Simulation summary

[DFT-PBE] ordered Si1.5Ge0.5C (P3m1): atomic volume = 13.1 Å3/atom
[DFT-PBEsol] Ag1 Pd2 Ti1 (Fm-3m): atomic volume = 15.3 Å3/atom
[DFT-PBE] Pd1 Pt2 Te3 (Cmc21): atomic volume = 22.4 Å3/atom
[MACE-MPA-0 (machine-learned potential)] CoAgAl2 (P4/mmm), +2% uniaxial strain along [001]: atomic volume = 13.9 Å3/atom
[DFT (LDA)] Al1 Ga1 In2 S6 (Cm): atomic volume = 20.2 Å3/atom
[SevenNet-l3i5 (machine-learned potential)] Al2 Cu2 Ni1 (R3m): atomic volume = 12.8 Å3/atom
[SevenNet-l3i5 (machine-learned potential)] Al3 As2 Ga1 Sb2 (Pmm2): atomic volume = 27.1 Å3/atom
[Stillinger-Weber (force field)] ordered HgS0.625Se0.375 (P3m1), +0.8% uniaxial strain along [0001]: atomic volume = 26.3 Å3/atom